{"formula": "c-elemental silicon", "case": "Ge_Si-N_Si pair, charge 0, spin 1/2, about C3v symmetry, nucleus: Si with 4 Si at 2.35 to 2.36 Å, 7.6 Å from the atom with the most spin, mean of 3 alike", "xc": "r²SCAN on HSE06 geometries", "remark": "sensitive to the k-mesh", "net unpaired spin inside the atomic Voronoi polyhedron [electrons]": 0.008}